[PBE] antifluorite Li2S (space group Fm-3m), -2.4% biaxial strain in the (111) plane: hole effective mass (harmonic mean over directions) = 0.708 m_0